First-principles data

Crystal  Case  Theory  Remark  Number of contacts per unit area between film O and electrode V atoms [per nm²]  Minimum d(O–V) across the interface (film O, electrode V) [Å]  Average length of interfacial contacts between O atoms of the film and V atoms of the electrode [Å]  Number of contacts per unit area between film Ba and electrode V atoms [per nm²]  Minimum d(Ba–V) across the interface (film Ba, electrode V) [Å]  Average length of interfacial contacts between Ba atoms of the film and V atoms of the electrode [Å]
a shorted capacitor of tetragonal (P4mm) BaTiO3 (001) between V(001) electrodes  17 cation planes thick, ending in BaO, bcc V strained to fit the film, started as one domain, polarity named as it started, at the interface that the polarization points toward  r²SCAN+rVV10  not checked against measurements; the electrode is strained by up to 5.9%; the film split into two opposed domains, so its polarization and field are only means  6.4  1.81  1.81  31.8  2.88  3.49